At the HSE level, a neutral vacancy on the carbon sublattice in C2 N2 Pb1 S2 in C2/c (28-atom supercell, referenced to the pure elements) shows a formation energy of 1.66 eV.
According to HSE12s, the (1 0 1) face of CoCuSn4 intermetallic in P4/mmm (thickness t = 7.2 Å) has an electronic DOS in a window of about ±0.2 eV centered on the Fermi energy of 0.325 states/eV per atom.
At the DFT-LDA level, the (100) surface of Ca3N2 in C2/m (12.1 Å film) (remark: doubtful: it includes the strain energy of another functional's geometry) shows a surface energy of 1.01 J m⁻².
According to DFT-LDA, NiPt3Cu12 in Im-3m (remark: doubtful: it includes the strain energy of another functional's geometry) has an E_mix (ref. PtCu3 and NiCu3, both Pm-3m) of 8.806 meV per atom.